| Crystal | Space group | System | Method | Result |
|---|---|---|---|---|
| CdSnAsP | Cc | - | PET-OMat-S (machine-learned potential) | shear modulus (Hill average) 26.29 GPa; Young's modulus (Hill average) 66.79 GPa; highest zone-centre vibration of the computed cell 310.9 cm⁻¹; Poisson's ratio (Hill average) 0.270; longitudinal speed of sound in a polycrystal 4.076 km/s; transverse speed of sound in a polycrystal 2.287 km/s |
| tetragonal ordered W$_{0.5}$Mo$_{0.5}$Si$_2$(110) surface | P4/mmm, tetragonal | 6.8 Å film | r2SCAN | work function 4.2 eV |